With r2SCAN meta-GGA, we obtain for Ca₂Pd₅Ge₂ [P4/mmm] an interband contribution to ε2 at 3 eV of 8.2 and an interband contribution to ε2 at 5 eV of 5.5. Calculations on La₅AuS₄ [C2/m] with r2SCAN+rVV10 yield an interband contribution to ε2 at 0.5 eV of 48, an interband contribution to ε2 at 0.75 eV of 42, an interband contribution to ε2 at 1 eV of 30, an interband contribution to ε2 at 1.25 eV of 19, an interband contribution to ε2 at 1.5 eV of 9.2 and an interband contribution to ε2 at 2 eV of 3.7. With r2SCAN+rVV10, we obtain for Cs₂CaYbAs₂ [P-4m2] an interband contribution to ε2 at 0.5 eV of 0.71, an interband contribution to ε2 at 0.75 eV of 2.3, an interband contribution to ε2 at 1 eV of 3.2, an interband contribution to ε2 at 1.25 eV of 2.2, an interband contribution to ε2 at 1.5 eV of 1.2 and an interband contribution to ε2 at 2 eV of 0.54. Calculations on ordered La₂BiTe₀.₅Se₀.₅ [P2/m] with r2SCAN+rVV10 yield an interband contribution to ε2 at 3 eV of 9.5 and an interband contribution to ε2 at 5 eV of 8.8. Calculations on MnPt4Cu4 [I4/mmm] with r2SCAN meta-GGA yield an interband contribution to ε2 at 0.5 eV of 50, an interband contribution to ε2 at 0.75 eV of 37, an interband contribution to ε2 at 1 eV of 35, an interband contribution to ε2 at 1.25 eV of 29, an interband contribution to ε2 at 1.5 eV of 28 and an interband contribution to ε2 at 2 eV of 21. Calculations on BaIrGa₄ [Pmma] with r2SCAN meta-GGA yield an interband contribution to ε2 at 0.5 eV of 21, an interband contribution to ε2 at 0.75 eV of 23, an interband contribution to ε2 at 1 eV of 23, an interband contribution to ε2 at 1.25 eV of 27, an interband contribution to ε2 at 1.5 eV of 25 and an interband contribution to ε2 at 2 eV of 18. With r2SCAN meta-GGA, we obtain for Rb₅Au₂Te [I4/mcm] an interband contribution to ε2 at 0.5 eV of 2.4, an interband contribution to ε2 at 0.75 eV of 1.1, an interband contribution to ε2 at 1 eV of 0.93, an interband contribution to ε2 at 1.25 eV of 1.4, an interband contribution to ε2 at 1.5 eV of 2.7 and an interband contribution to ε2 at 2 eV of 0.34. Calculations on Zr₂Au₃ [I4/mmm] with r2SCAN meta-GGA yield an interband contribution to ε2 at 3 eV of 14 and an interband contribution to ε2 at 5 eV of 12. With r2SCAN meta-GGA, we obtain for CaSc₄Al₅ [P4/mmm] an interband contribution to ε2 at 0.5 eV of 31, an interband contribution to ε2 at 0.75 eV of 17, an interband contribution to ε2 at 1 eV of 23, an interband contribution to ε2 at 1.25 eV of 23, an interband contribution to ε2 at 1.5 eV of 33 and an interband contribution to ε2 at 2 eV of 25. With r2SCAN meta-GGA, we obtain for ScNi₂Al₃ [P6/mmm] an interband contribution to ε2 at 0.5 eV of 93, an interband contribution to ε2 at 0.75 eV of 53, an interband contribution to ε2 at 1 eV of 34, an interband contribution to ε2 at 1.25 eV of 20, an interband contribution to ε2 at 1.5 eV of 13 and an interband contribution to ε2 at 2 eV of 13. With r2SCAN meta-GGA, we obtain for Mg₅Rh₄Pt [P4/mmm] an interband contribution to ε2 at 0.5 eV of 80, an interband contribution to ε2 at 0.75 eV of 31, an interband contribution to ε2 at 1 eV of 22, an interband contribution to ε2 at 1.25 eV of 14, an interband contribution to ε2 at 1.5 eV of 12 and an interband contribution to ε2 at 2 eV of 13. With r2SCAN meta-GGA, we obtain for SrCu₂Ag₃ [P6/mmm] an interband contribution to ε2 at 0.5 eV of 42, an interband contribution to ε2 at 0.75 eV of 20, an interband contribution to ε2 at 1 eV of 17, an interband contribution to ε2 at 1.25 eV of 17, an interband contribution to ε2 at 1.5 eV of 16 and an interband contribution to ε2 at 2 eV of 5.4. Calculations on Rh₂SiAs [Pmc2₁] with r2SCAN meta-GGA yield an interband contribution to ε2 at 3 eV of 15 and an interband contribution to ε2 at 5 eV of 12. With r2SCAN meta-GGA, we obtain for LaPd₆Au₆ [Immm] an interband contribution to ε2 at 3 eV of 11 and an interband contribution to ε2 at 5 eV of 6.2. Calculations on Sc₄Rh₂PdCu [R-3m] with r2SCAN meta-GGA yield an interband contribution to ε2 at 0.5 eV of 102, an interband contribution to ε2 at 0.75 eV of 39, an interband contribution to ε2 at 1 eV of 22, an interband contribution to ε2 at 1.25 eV of 12, an interband contribution to ε2 at 1.5 eV of 9.1 and an interband contribution to ε2 at 2 eV of 9.6. With r2SCAN meta-GGA, we obtain for HfCuSiAs [P4/nmm] an interband contribution to ε2 at 3 eV of 15 and an interband contribution to ε2 at 5 eV of 13. With r2SCAN meta-GGA, we obtain for MgPd₆Cu₅ [Cmmm] an interband contribution to ε2 at 3 eV of 9.5 and an interband contribution to ε2 at 5 eV of 5.8. With r2SCAN meta-GGA, we obtain for Rh3PtGe2 [Pmc21] an interband contribution to ε2 at 0.5 eV of 58, an interband contribution to ε2 at 0.75 eV of 47, an interband contribution to ε2 at 1 eV of 40, an interband contribution to ε2 at 1.25 eV of 39, an interband contribution to ε2 at 1.5 eV of 33 and an interband contribution to ε2 at 2 eV of 21. Calculations on YAg2 [Imma] with r2SCAN meta-GGA yield an interband contribution to ε2 at 3 eV of 5.9 and an interband contribution to ε2 at 5 eV of 5.9. With r2SCAN meta-GGA, we obtain for Zr₂GeSb [R-3m] an interband contribution to ε2 at 3 eV of 15 and an interband contribution to ε2 at 5 eV of 11. With r2SCAN meta-GGA, we obtain for LaRuSn [Pnma] an interband contribution to ε2 at 3 eV of 14 and an interband contribution to ε2 at 5 eV of 11. Calculations on Sc₃Ir₄Al₈ [Fm-3m] with r2SCAN meta-GGA yield an interband contribution to ε2 at 3 eV of 11 and an interband contribution to ε2 at 5 eV of 11. With r2SCAN+rVV10, we obtain for Mg₂Sn₂Bi [P2₁/m] an interband contribution to ε2 at 3 eV of 9.9 and an interband contribution to ε2 at 5 eV of 4.2. With r2SCAN meta-GGA, we obtain for MgHf3Rh4 [R-3m] an interband contribution to ε2 at 3 eV of 13 and an interband contribution to ε2 at 5 eV of 14. Calculations on PdTi₃Se₆ [R-3] with r2SCAN meta-GGA yield an interband contribution to ε2 at 3 eV of 9.7 and an interband contribution to ε2 at 5 eV of 6.7. Calculations on Y₃Ir₂Ge₄ [C2/m] with r2SCAN meta-GGA yield an interband contribution to ε2 at 3 eV of 12 and an interband contribution to ε2 at 5 eV of 11. With r2SCAN meta-GGA, we obtain for La₂YMg₆ [P6/mmm] an interband contribution to ε2 at 0.5 eV of 75, an interband contribution to ε2 at 0.75 eV of 54, an interband contribution to ε2 at 1 eV of 45, an interband contribution to ε2 at 1.25 eV of 36, an interband contribution to ε2 at 1.5 eV of 27 and an interband contribution to ε2 at 2 eV of 17. With r2SCAN meta-GGA, we obtain for YMg₄Ni [Pmma] an interband contribution to ε2 at 3 eV of 8.9 and an interband contribution to ε2 at 5 eV of 3.6. With r2SCAN meta-GGA, we obtain for HfNbAl₂ [P4/mmm] an interband contribution to ε2 at 3 eV of 15 and an interband contribution to ε2 at 5 eV of 10. Calculations on Mg3Ir2Si [Fd-3m] with r2SCAN meta-GGA yield an interband contribution to ε2 at 3 eV of 23 and an interband contribution to ε2 at 5 eV of 7.0. With r2SCAN meta-GGA, we obtain for ZrPd₆Au₂ [P4₂/mnm] an interband contribution to ε2 at 3 eV of 21 and an interband contribution to ε2 at 5 eV of 5.9. Calculations on Ca₃Au₄Sn [R-3m] with r2SCAN meta-GGA yield an interband contribution to ε2 at 0.5 eV of 77, an interband contribution to ε2 at 0.75 eV of 46, an interband contribution to ε2 at 1 eV of 40, an interband contribution to ε2 at 1.25 eV of 34, an interband contribution to ε2 at 1.5 eV of 26 and an interband contribution to ε2 at 2 eV of 21.